Calculated properties

model native CuO_x surface (Cu2O(100), 5.6 bridge-bonded OH per nm²) relative to an amorphous SiO2 surface (4.1 OH per nm²), initial uptake of bis(acetylacetonato)dicarbonylruthenium with no inhibitor, under 10 Pa of precursor by transition-state theory on optB88-vdW//r2SCAN+rVV10 (no better than guessing on published processes) (remark: r2SCAN+rVV10 missed its lab check on sticking probabilities; first steps on ideal surfaces, not a film's selectivity; one patch of a glass that a learned potential made; the limits are for a further step that takes 1 s or no time; the slab has a lower form; this approach missed its lab check on selectivity; uptake on SiO2 is rough; uptake on oxidised Cu is rough) → lower limit of log10 of the uptake rate on oxidised Cu over that on SiO2 at 150 °C -8.8, upper bound of the log10 uptake-rate ratio of oxidised Cu to SiO2 at 150 °C -1.2